With r2SCAN, we obtain for SrCdIn2Ge (I4mm) a volume of 27 Å³/atom. With HSE06, we obtain for intermetallic TaRhAuMn (No. 119) a density of states within about 0.4 eV of the Fermi level of 0.282 states/eV per atom, a shear modulus (Hill average) of 71.80 GPa, a Young's modulus (Hill average) of 190.7 GPa, a highest zone-centre vibration of the computed cell of 221.6 cm⁻¹, a largest spin moment on one atom of 4.132 μB and a Poisson's ratio (Hill average) of 0.328. With HSE06, we obtain for intermetallic MnNi2Zn4 (No. 166) a density of states within about 0.2 eV of the Fermi level of 0.207 states/eV per atom, a spin polarisation near the Fermi level of 2.43 % and a largest spin moment on one atom of 4.242 μB. With PBEsol, we obtain for ZrTiGeSi3 (No. 5) a longitudinal speed of sound in a polycrystal of 7.182 km/s, a transverse speed of sound in a polycrystal of 4.362 km/s and an elastic Debye temperature of 576.0 K. With r2SCAN+rVV10, we obtain for Fr2Cd2BrCl5 (Amm2) a hole mass (harmonic mean over directions) of 1.164 m_e. With PBEsol, we obtain for ZnSiN2 (No. 166) (at p = 2 GPa) a lowest optical phonon at the zone centre (negative if imaginary) of 100.0 cm⁻¹, a mean lattice thermal conductivity at 300 K of 13.74 W/(m K), a lattice thermal conductivity across the c axis at 300 K of 17.47 W/(m K) and a mean lattice thermal conductivity at 300 K with a single isotope of each element of 14.08 W/(m K). With LDA, we obtain for AlB3As4 (No. 160) (at p = 4 GPa) a density of states within about 0.2 eV of the Fermi level of 0.095 states/eV per atom. Calculations on the platinum aluminum gallium germanide Pt4Al3GaGe4 (No. 215) with PET-OMat-S (machine-learned potential) yield a shear modulus (Hill average) of 23.95 GPa, a Young's modulus (Hill average) of 67.34 GPa, a highest zone-centre vibration of the computed cell of 270.6 cm⁻¹, an energy of mixing from PtGaGe and PtAlGe in the F-43m structure of -0.869 meV/atom, a Poisson's ratio (Hill average) of 0.406 and a longitudinal speed of sound in a polycrystal of 4.014 km/s.